Simulation summary

We ran optB88-vdW on monoclinic YInSeS2 (Cm) (remark: doubtful: it includes the strain energy of another functional's geometry) and found that its energy of mixing from YInSe3 and YInS3 in the P3m1 structure is 32.04 meV/atom.